Simulation summary

HSE06 gives ordered Sn₀.₅Ge₀.₅(0001) (P6₃/mmc, #194) (H-terminated 21.2 Å slab) an electron affinity of 4.3 eV.
HISS predicts that ordered Mg₀.₅Zn₀.₅Te(010) (Pna2₁, #33) (13.3-Å-thick slab) has an electron affinity of 2.9 eV.
PBEsol predicts that NaFeF₃(100) (Pnma, #62) (5.7-Å-thick slab) has an electron affinity of 3.4 eV.
HSE06 gives a 2D sheet of Hf₂Sn₂PtSe₁₀ (Cm, #8) (2L) an electron affinity of 4.7 eV.
r2SCAN gives the (001) surface of LuNbO4 (C2/m) (6.7 Å film) an electron affinity of 3.3 eV.
HSE03 predicts that CuAlSTe(010) (Cc, #9) (4.0-Å-thick slab) has an electron affinity of 2.9 eV.
LDA gives a 2D sheet of Tl₂ZrBr₆ (R3̄, #148) (3L) an electron affinity of 4.3 eV.
rVV10 gives a 2D sheet of SiC (R3m, #160) (3L) (remark: doubtful) an electron affinity of 2.9 eV. In the lab, SiC (4H, P63mc) shows an electron affinity of 3.17 eV.
r2SCAN gives Cs₂GeI₄(100) (I4/mmm, #139) (5.8-Å-thick slab) an electron affinity of 3.1 eV.
LDA gives BeHg₅Te₆(010) (Cm, #8) (6.7-Å-thick slab) an electron affinity of 4.2 eV.
HSE06 predicts that In₂Ti₂O₇(110) (C2/m, #12) (15.6-Å-thick slab) has an electron affinity of 3.6 eV.
PBEsol predicts that ordered In₀.₅Al₀.₅Se(100) (P1̄, #2) (14.8-Å-thick slab) has an electron affinity of 3.9 eV.